We ran GLLB-SC on rutile germanium oxide and found that its calculated energy gap at the GLLB-SC level is 3.75 eV. Experiment gives it a band gap of 4.68 eV (rutile). We ran GLLB-SC on Ca3HfP2Se2 (space group R-3m) and found that its calculated energy gap at the GLLB-SC level is 0.52 eV.